First-principles data

| crystal | symmetry | method | result |
|---|---|---|---|
| Y12Co6Pd | Im-3 | DFT-r2SCAN | magnon bandwidth 297 meV |
| Hf₂Co₂Si | Cmmm | DFT-r2SCAN | magnon bandwidth 891 meV; fastest magnon speed 170 km/s; slowest magnon speed 76 km/s |